Computed values

Within HSE06, Lu2NbPO8 (P-42m) is found to have an E_form of -3.15 eV atom⁻¹.